First-principles data

When Cl on Si's site near Si on Zr's site in ZrSi2 (space group Cmcm, No. 63) is calculated with r²SCAN (remark: not checked against measurements), the formation energy relative to that of off-center Cl on Zr's site is -0.31 eV.